First-principles data

Q: What does r2SCAN + Landauer transport give for interstitial C at the asymmetric 52.2° grain boundary (3 -4 0)/(2 -11 10) (Σ75) in bcc Mo (site ranked 57 of 140 from the most stable by a learned potential, 0.67 solute atoms per nm²) (remark: this method missed its lab check on pure metals' clean boundaries)?
A: The additional specific resistance due to the solute is 0.028 fΩ m², the specific resistance is 0.972 fΩ m², the mean probability of electron backscattering into the (3 -4 0) grain for incidence from that grain is 53.7 %, the mean probability of electron backscattering into the (2 -11 10) grain for incidence from that grain is 53.0 % and the area-normalised Landauer conductance, G/A is 0.5491 ×10¹⁵ S/m².